Compound; Space group; Method; Remark; Result
Y6AuSe2S3; C2/m; r²SCAN; -; "C11 138 GPa; C12 41.1 GPa; C13 61.4 GPa; C22 139 GPa; C23 62.6 GPa; C33 125 GPa"
Sr3Al2Bi4; C2/c; r2SCAN+rVV10; -; "C44 16.9 GPa; C55 17.3 GPa; C66 20.5 GPa; C15 -1.3 GPa; C25 3.3 GPa; C35 -6.3 GPa"
TaNb2Mo; P4/mmm; r²SCAN; -; "C11 311 GPa; C12 157 GPa; C13 152 GPa; C33 296 GPa; C44 32.1 GPa; C66 33.9 GPa"
SrLaCrO4; I4mm; r2SCAN+U; -; "C11 296 GPa; C12 67.8 GPa; C13 94.3 GPa; C33 300 GPa; C44 80.8 GPa; C66 76.3 GPa"
ZnVMoO4; C2/c; r2SCAN+U; -; "C44 52.3 GPa; C55 55.1 GPa; C66 76.5 GPa; C15 6.9 GPa; C25 -3.4 GPa; C35 10.0 GPa"
HfTi5Zn4; P4/mmm; r²SCAN; -; "C11 173 GPa; C12 86.2 GPa; C13 107 GPa; C33 146 GPa; C44 109 GPa; C66 82.5 GPa"
Ba6Bi2SbP; P2_1/c; r2SCAN+rVV10; -; C46 -0.7 GPa
ScTiFeSi2; C2/m; r²SCAN; -; "C44 92.2 GPa; C55 82.0 GPa; C66 106 GPa; C15 0.2 GPa; C25 0.3 GPa; C35 8.8 GPa"
HfPtZn2; Cmcm; r²SCAN; -; "C11 258 GPa; C12 120 GPa; C13 101 GPa; C22 149 GPa; C23 124 GPa; C33 231 GPa"
Pr3RuI3; P21/m; r2SCAN+rVV10; -; "C44 13.2 GPa; C55 12.4 GPa; C66 18.7 GPa; C15 -2.5 GPa; C25 -0.1 GPa; C35 -2.0 GPa"
VFe2B4; Immm; r²SCAN; -; "C11 590 GPa; C12 133 GPa; C13 102 GPa; C22 429 GPa; C23 110 GPa; C33 498 GPa"
LaFeRuSi2; I-4m2; r²SCAN; -; "C11 207 GPa; C12 67.8 GPa; C13 95.5 GPa; C33 136 GPa; C44 85.5 GPa; C66 78.3 GPa"
BiGa2IrO8; Cmmm; r²SCAN; -; "C44 121 GPa; C55 77.4 GPa; C66 39.2 GPa"
MgAlSi; Pnma; r²SCAN; -; "C11 112 GPa; C12 47.7 GPa; C13 55.3 GPa; C22 121 GPa; C23 58.0 GPa; C33 111 GPa"
FeCrTe4; P2/m; r2SCAN+rVV10; -; "C11 37.0 GPa; C12 26.5 GPa; C13 30.1 GPa; C22 87.1 GPa; C23 24.3 GPa; C33 75.1 GPa"
Ba5SeS4; Immm; r2SCAN+rVV10; -; "C44 18.0 GPa; C55 43.5 GPa; C66 18.0 GPa"
SrNiRhAl5; Imm2; r²SCAN; -; "C11 139 GPa; C12 55.4 GPa; C13 40.1 GPa; C22 170 GPa; C23 58.8 GPa; C33 118 GPa"
MnTe5; Cmmm; r2SCAN+rVV10; elastically unstable; "C44 -1.8 GPa; C55 9.0 GPa; C66 22.0 GPa"
scandium digermanide (ScGe2); Cmcm; r²SCAN; -; "C44 66.0 GPa; C55 86.5 GPa; C66 61.3 GPa"
CrNi5; P-62m; r²SCAN; -; "C11 336 GPa; C12 158 GPa; C13 116 GPa; C33 395 GPa; C44 68.6 GPa"
C14H16MnN2O6; P2_1/c; r2SCAN+rVV10; -; "C44 7.0 GPa; C55 12.0 GPa; C66 7.6 GPa; C15 13.5 GPa; C25 3.8 GPa; C35 7.0 GPa"
CoMn4O8; C2/m; r2SCAN+U; -; "C11 290 GPa; C12 86.7 GPa; C13 44.4 GPa; C22 326 GPa; C23 62.7 GPa; C33 116 GPa"
CuZn2; Cmcm; r²SCAN; -; "C44 50.0 GPa; C55 62.1 GPa; C66 50.5 GPa"
SrGaBi; Pnma; r2SCAN+rVV10; -; "C44 11.5 GPa; C55 16.2 GPa; C66 32.3 GPa"